Computed values

According to B3LYP-D4/C-PCM, aqueous Ge(OH)2-Si on an edge of a ten-atom cage cut from silicon and capped with H, as on a (100) face, with Si elsewhere (starting structure, before any attack on the bond at the dash) has a length of the Ge–Si bond to the leaving group of 2.410 Å.

According to B3LYP-D4/C-PCM, transition state 3 of the Ge(SiH3)(OH)2-SiH3 + OH⁻ reaction in water (Ge–Si scission pathway, cluster model of SiGe) (1 further explicit water, etchant at 1 mol/L, associative path; at this point: H transfer) has a length of the Ge–Si bond to the leaving group of 4.077 Å and a magnitude of the imaginary frequency ν‡ of 1193 cm-1.

At the B3LYP-D4/C-PCM level, the first transition state in the aqueous cleavage of the Ge-Si bond of Ge(SiH3)3-SiH3 (a cluster model of SiGe) by acid hydrolysis with H3O⁺ (3 further explicit waters, etchant at 1 mol/L, dissociative path; at this point: Ge-Si breaks and 2 H transfers) shows a length of the Ge–Si bond to the leaving group of 2.660 Å and a magnitude of the imaginary frequency ν‡ of 1173 cm-1.

At the B3LYP-D4/C-PCM level, the third transition state in the aqueous oxidation of the Ge-Si bond of Ge(OH)3-SiH3 (a cluster model of SiGe) by H2O2 with NH3 (3 further explicit waters, etchant at 1 mol/L, its parts already together, multistep oxidation; at this point: Ge-O forms, O-O breaks and 2 H transfers) shows a length of the Ge–Si bond to the leaving group of 2.942 Å, a magnitude of the imaginary frequency ν‡ of 420 cm-1, a bond-forming Ge–O distance of 2.464 Å and an angle θ between the incipient bond and the bond to the leaving group (LG) of 35 degrees.